Simulation summary

A neutral Te vacancy in CsLaCdTe3 (space group Cmcm) (Te-rich) was studied in r2SCAN+rVV10, where its formation energy equals 2.68 eV.